1. single Br-for-Mo substitution 1.2 Å deep in the Si-terminated (10-11) slab of hexagonal MoSi2, Br moves off-site on relaxation: rev-vdW-DF2 (remark: metastable, as the impurity lies lower away from the site) z(Br) − z(top atoms of clean surface) 0.99 Å, off-center displacement of Br 2.33 Å, Br–Si nearest-neighbour distance 2.52 Å, Bader charge on Br -0.53 e, largest atomic displacement in the host lattice 0.60 Å